Simulation summary

Formula	Case	Functional	Remark	Quadrupole coupling constant C_Q of ¹¹⁵In [MHz]
amorphous InGaZnO4 generated with a cooling rate of 270 K/ps	In atom (bonded to 5 O at 2.06 to 2.24 Å), non-defective cell, melt-quench realization 8	HSE06 on r²SCAN geometries	such values missed their lab check, which had only other elements; a learned potential made the glass; the sign means little, as η is near 1	100